According to r2SCAN, an O atom (bonded to 2 In and 1 Zn at 1.88 to 2.10 Å) in amorphous InGaZnO4 (cooled at 270 K/ps) (defect-free, quenched sample 8) (remark: such values missed their lab check; a learned potential made the glass) has a ¹⁷O NMR quadrupolar coupling parameter C_Q of 4.34 MHz and an asymmetry parameter of the nuclear quadrupole interaction of 0.17.